## Sc₃Pt₂ (No. 164)
DFT (r2SCAN) results
minimum scandium–platinum bond distance d_min: 2.77 angstrom

## SrLuSi₄N₇ (No. 186)
DFT (r2SCAN) results
minimum silicon–nitrogen bond distance d_min: 1.70 angstrom
minimum lutetium–nitrogen bond distance d_min: 2.26 angstrom
minimum strontium–nitrogen bond distance d_min: 2.93 angstrom

## Ca₃AgGa₃Sn₂ (No. 189)
DFT (r2SCAN) results
minimum silver–gallium bond distance d_min: 2.83 angstrom
minimum gallium–tin bond distance d_min: 2.89 angstrom
minimum calcium–silver bond distance d_min: 3.02 angstrom

## Ca2Pd3Ge4Si (P-4m2)
DFT (r2SCAN) results
minimum palladium–germanium bond distance d_min: 2.46 angstrom
minimum germanium–silicon bond distance d_min: 2.57 angstrom
minimum calcium–germanium bond distance d_min: 3.13 angstrom

## NiSn₂F₆ (No. 147)
r2SCAN+U+rVV10 results
minimum nickel–fluorine bond distance d_min: 2.03 angstrom
minimum tin–fluorine bond distance d_min: 2.28 angstrom

## Ba₄LuMn₃O₁₂ (No. 166)
r2SCAN+U results
minimum manganese–oxygen bond distance d_min: 1.84 angstrom
minimum lutetium–oxygen bond distance d_min: 2.16 angstrom
minimum barium–oxygen bond distance d_min: 2.84 angstrom

## Am₂TiO₃ (No. 71)
r2SCAN+U results
minimum titanium–oxygen bond distance d_min: 1.97 angstrom
minimum americium–oxygen bond distance d_min: 2.45 angstrom

## ZrFe₃Co₃Ga₆ (No. 2)
DFT (r2SCAN) results
minimum iron–cobalt bond distance d_min: 2.46 angstrom
shortest Co–Co bond length: 2.48 angstrom
minimum cobalt–gallium bond distance d_min: 2.50 angstrom
minimum zirconium–gallium bond distance d_min: 2.85 angstrom